Formula & Space group & Case & Functional & Remark & Result \\
\hline
tetragonal GaCoMo(110) slab & I4mm & film 13.7 angstroms in thickness & r²SCAN+rVV10 & - & net spin moment 0.38 μB/atom \\
NdTe & - & (001) film, about 10 Å thick & GGA-PBEsol & - & computed VBM–CBM gap 0.00 eV \\
HfMoCN & P31m & Bi substituting for Mo (3-fold site), 1 in 9 & r²SCAN & - & substitution energy 2.37 eV \\
monoclinic Ni6Pt2Ge3Si5 & Pm & - & r²SCAN & - & mean density of states in a window of roughly ±0.4 eV centred on E_F 0.303 states/eV per atom \\
TiTa2NbC4 & P4/mmm & - & r²SCAN & doubtful & mean density of states in a window of roughly ±0.2 eV centred on E_F 0.331 states/eV per atom \\
monoclinic Al4GaP2Sb3(010) slab & Cm & film 4.2 angstroms in thickness & HSE & - & ionization energy 5.72 eV \\
monoclinic Sn3S2Se4 & C2/m & - & SevenNet-0+D3(BJ) (machine-learned potential) & - & polycrystalline shear modulus in the Voigt-Reuss-Hill approximation 15.06 GPa; VRH-averaged elastic modulus E 39.41 GPa; ν_VRH 0.308 \\
scheelite-type RbO4I(001) slab & - & film 6.5 angstroms in thickness & GGA-PBEsol & - & ionization energy 7.51 eV \\